{"formula": "γ-lithium nitridoborate", "xc": "HSE06 hybrid DFT", "calculated minimum direct band gap [eV]": 4.51}